## 1T-TiSe₂, neutral Se interstitial, 27-atom cell
DFT-LDA results
density of states N(E) averaged over approximately E_F ± 0.4 eV: 0.417 states/eV per atom

## NbWS₄ (Pmma, #51), neutral S antisite on the W site, 24-atom cell
rev-vdW-DF2 results
remark: doubtful: the average over energy may be far from the value at the Fermi level itself, and can even change the other way
density of states N(E) averaged over approximately E_F ± 0.4 eV: 0.373 states/eV per atom

## Ta₂WTiSi₄ (Pmm2, #25)
r2SCAN+rVV10 results
density of states N(E) averaged over approximately E_F ± 0.4 eV: 0.443 states/eV per atom

## Ti₂Ag (I4/mmm, #139), neutral N interstitial, under +2% of biaxial strain in the (001) plane, 27-atom cell
GGA-PBEsol results
density of states N(E) averaged over approximately E_F ± 0.4 eV: 0.708 states/eV per atom

## CoPtSi₂ (Pmc2₁, #26), In atom occupying a Si lattice site (next to 4 Co, 2 Pt and 2 Si), 25% In
GGA-PBE results
density of states N(E) averaged over approximately E_F ± 0.4 eV: 0.493 states/eV per atom

## W₂MoN₃ (Pmn2₁, #31), O atom occupying a N lattice site (next to 3 Mo and 3 W), 8.33% O
GGA-PBE results
density of states N(E) averaged over approximately E_F ± 0.4 eV: 0.466 states/eV per atom

## Fe₇Co (Im3̄m, #229), Pt atom occupying a Co lattice site, 1 in 4
DFT-LDA results
density of states N(E) averaged over approximately E_F ± 0.4 eV: 0.921 states/eV per atom
spin polarisation in the vicinity of the Fermi level: 4.52 %
total spin moment m_s of the cell: 71.75 μB
highest spin magnetic moment among all atomic sites: 2.395 μB

## IrRh2Co3 (P1)
GGA-PBEsol results
density of states N(E) averaged over approximately E_F ± 0.4 eV: 1.325 states/eV per atom
spin polarisation in the vicinity of the Fermi level: 0.76 %
highest spin magnetic moment among all atomic sites: 1.675 μB

## LaPd₂Ga₃ (P6/mmm, #191), neutral Ga vacancy, 36-atom cell
GGA-PBEsol results
density of states N(E) averaged over approximately E_F ± 0.4 eV: 0.454 states/eV per atom

## Sr₄Pt₃AuAs₄ (Pmm2, #25), neutral Pt vacancy (site 2 of 3), 24-atom cell
GGA-PBE results
remark: doubtful
density of states N(E) averaged over approximately E_F ± 0.4 eV: 0.407 states/eV per atom

## lacunar spinel GaTa₄Se₈
r²SCAN results
density of states N(E) averaged over approximately E_F ± 0.4 eV: 0.380 states/eV per atom

## Si2CGe (Cm), under +2% of biaxial strain in the (10-10) plane (on the ordered crystal's own axes)
GGA-PBE results
density of states N(E) averaged over approximately E_F ± 0.4 eV: 0.234 states/eV per atom

## PdNiSi (Cm, #8), As atom occupying a Si lattice site (next to 4 Ni and 5 Pd), 1 in 9
r²SCAN results
density of states N(E) averaged over approximately E_F ± 0.4 eV: 0.212 states/eV per atom

## rock-salt ScN (Fm-3m), neutral H interstitial, 32-atom cell
revTPSS results
density of states N(E) averaged over approximately E_F ± 0.4 eV: 0.066 states/eV per atom

## BaTaO₃ (Pm3̄m, #221)
GGA-PBE results
density of states N(E) averaged over approximately E_F ± 0.4 eV: 0.230 states/eV per atom

## Hf₄NbN₅ (R3̄m, #166)
r²SCAN results
density of states N(E) averaged over approximately E_F ± 0.4 eV: 0.299 states/eV per atom

## TaWS₂Se₂ (P3m1, #156), Sb atom occupying a Ta lattice site, 1 in 4
r2SCAN+rVV10 results
density of states N(E) averaged over approximately E_F ± 0.4 eV: 0.186 states/eV per atom

## NiSi (Pmmn, #59)
GGA-PBEsol results
density of states N(E) averaged over approximately E_F ± 0.4 eV: 0.286 states/eV per atom

## Ru₂Al₃ (I4/mmm, #139), Zn atom occupying an Al lattice site (next to 9 Al and 5 Ru), 1 in 15
optB88-vdW results
density of states N(E) averaged over approximately E_F ± 0.4 eV: 0.348 states/eV per atom

## C40 TaGe₂
GGA-PBE results
density of states N(E) averaged over approximately E_F ± 0.4 eV: 0.320 states/eV per atom

## Ti₄AlSi₃ (I4/mmm, #139)
r²SCAN results
density of states N(E) averaged over approximately E_F ± 0.4 eV: 0.571 states/eV per atom

## CoFe (C2/m, #12)
DFT-LDA results
density of states N(E) averaged over approximately E_F ± 0.4 eV: 0.792 states/eV per atom
spin polarisation in the vicinity of the Fermi level: -60.80 %
highest spin magnetic moment among all atomic sites: 2.764 μB
measured: Fe0.5Co0.5 (alloy): ordered moment = 2.9 μB (for Fe, neutron diffraction)

## Sn4SeS3Te4, sheet
PBE+D3(BJ) results
density of states N(E) averaged over approximately E_F ± 0.4 eV: 0.276 states/eV per atom
mixing enthalpy ΔH_mix with respect to SnSeTe and SnSTe in the same 2D structure: 1.423 meV/atom

## WTiSiGe (Pmm2, #25)
GGA-PBEsol results
density of states N(E) averaged over approximately E_F ± 0.4 eV: 0.463 states/eV per atom

## Ge₇C (P3m1, #156)
SCAN results
remark: doubtful
density of states N(E) averaged over approximately E_F ± 0.4 eV: 0.110 states/eV per atom

## Ni₈SnGeSi₆ (Amm2, #38)
WC results
density of states N(E) averaged over approximately E_F ± 0.4 eV: 0.321 states/eV per atom
formation energy referenced to the Pmm2 phases of Ni₄GeSi₃ and Ni₄SnSi₃: 4.742 meV/atom

## TiNbCuAl₅ (P4/mmm, #123), Hf atom occupying a Nb lattice site, 1 in 4
GGA-PBEsol results
density of states N(E) averaged over approximately E_F ± 0.4 eV: 0.708 states/eV per atom

## Hf₂Ag (I4/mmm, #139)
r²SCAN results
density of states N(E) averaged over approximately E_F ± 0.4 eV: 0.417 states/eV per atom

## Ta₃Nb₃C₅N (Pm, #6)
r²SCAN results
remark: doubtful: the cells may differ in a second way, such as a distortion that only some of them made, so their differences needn't come from the stated change
density of states N(E) averaged over approximately E_F ± 0.4 eV: 0.368 states/eV per atom
formation energy referenced to the Pm phases of TaNbN₂ and TaNbC₂: -12.07 meV/atom

## LuIn₃ (Pm3̄m, #221)
GGA-PBEsol results
remark: doubtful
density of states N(E) averaged over approximately E_F ± 0.4 eV: 0.364 states/eV per atom

## ullmannite-type PdSbS
GGA-PBE results
density of states N(E) averaged over approximately E_F ± 0.4 eV: 0.392 states/eV per atom

## Ag₂MnSiO₄ (P3̄m1, #164), Pb atom occupying an Ag lattice site, under +3% of biaxial strain in the (0001) plane (on the ordered crystal's own axes), 12.5% Pb
GGA-PBEsol results
density of states N(E) averaged over approximately E_F ± 0.4 eV: 0.232 states/eV per atom
spin polarisation in the vicinity of the Fermi level: -63.13 %
total spin moment m_s of the cell: 10.75 μB
highest spin magnetic moment among all atomic sites: 2.567 μB